compound	symmetry	case	functional	remark	result
isolated neutral K–Y atom pair	-	b = 0 trajectory on the lowest electronic state found, as a function of relative translational energy	scalar-relativistic Hartree-Fock	not checked against measurements	distance of closest approach (at 1 eV) 2.722 Å; distance of closest approach (at 3 eV) 2.281 Å; distance of closest approach (at 10 eV) 1.839 Å; distance of closest approach (at 30 eV) 1.468 Å; distance of closest approach (at 100 eV) 1.101 Å; distance of closest approach (at 300 eV) 0.821 Å
monoclinic HfO2	P21/c	Ti on Hf's site next to a vacancy of O, charge 0, spin 1, on the O site with 3 Hf at a mean 2.08 Å, about C1 symmetry, nucleus: Hf with 6 O at 2.01 to 2.24 Å, 3.35 Å from the atom with the most spin	DFT-HSE06	hardly checked against measurements for such a metal; the isotropic part lacks core polarization	principal ¹⁷⁷Hf hyperfine value (smallest in size) 20.2 MHz; principal ¹⁷⁷Hf hyperfine value (middle in size) 22.2 MHz; principal ¹⁷⁷Hf hyperfine value (largest in size) 33.5 MHz
reaction Ru(dmpd)* + H* → Ru* + Hdmpd* on Ru(10-11)	-	Hdmpd: 2,4-dimethyl-1,3-pentadiene, dmpd: 2,4-dimethylpentadienyl	harmonic transition-state theory on r2SCAN+rVV10//rev-vdW-DF2	the same calculation in rev-vdW-DF2 missed its lab check on barriers; close to its periodic image, so may depend on the cell's size; the saddle is only one stage's, and another may be higher; DFT didn't follow the whole path; an earlier saddle may be higher	log10 of the forward rate constant in s⁻¹ (200 °C, per site at unit coverages) -2.6; log10 of the forward rate constant in s⁻¹ (300 °C, per site at unit coverages) 0.1; log10 of the forward rate constant in s⁻¹ (400 °C, per site at unit coverages) 2.1; log10 of the backward rate constant in s⁻¹ (300 °C, per site at unit coverages) 6.5
zinc blende Si$_{0.5}$Ge$_{0.5}$	-	$\mathrm{V_{Ge}}$–$\mathrm{V_{Si}}$ center, an ordered alloy, charge -2, spin 1, about Cs symmetry, nucleus: Si with 4 Ge at 2.40 to 2.42 Å, 8.06 Å from the atom with the most spin, mean of 2 alike	DFT-HSE06	the isotropic part lacks core polarization	principal ²⁹Si hyperfine value (smallest in size) -5.24 MHz; principal ²⁹Si hyperfine value (middle in size) -5.33 MHz; principal ²⁹Si hyperfine value (largest in size) -8.47 MHz
BCl2 adsorbed on bare Cu(111)	-	coverage 1.14 per nm², intact	r2SCAN+rVV10	a lower site may have been missed	shortest bond from adsorbate Cl to surface Cu 2.72 Å; shortest bond from adsorbate B to surface Cu 2.09 Å; largest change in B-Cl bond length on adsorption 0.087 Å
CuAl	C2/m	Ti on Al's site, the 2d Al site, cell with β = 125°	r2SCAN + defect scattering theory	not checked against measurements	residual resistivity in the dilute limit (averaged over directions) 25.8 μΩ cm per at.%; residual resistivity in the dilute limit (along a) 31.4 μΩ cm per at.%; residual resistivity in the dilute limit (along b) 20.1 μΩ cm per at.%; residual resistivity in the dilute limit (along c) 21.6 μΩ cm per at.%
4H-silicon carbide	P6$_{3}$mc, No. 186	$\mathrm{Mo_{i}}$ center, net spin moment: 1 μB for charge +1, 0 μB for charge 0	DFT-r2SCAN	this method missed its lab check	transition level above valence band (+1/0) 1.51 eV; transition level below conduction band (+1/0) 1.10 eV
wurtzite AlN co-doped with Mg (16.7% of cation sites) and Ti (16.7% of cation sites)	-	(0001) film, biaxial strain ε = +2%, one Al$_{32}$Mg$_{8}$Ti$_{8}$N$_{48}$ quasirandom cell, no domain walls	r2SCAN+rVV10	not checked against measurements	elastic constant C11 308 GPa; elastic constant C12 122 GPa; elastic constant C13 119 GPa; elastic constant C33 192 GPa; elastic constant C44 113 GPa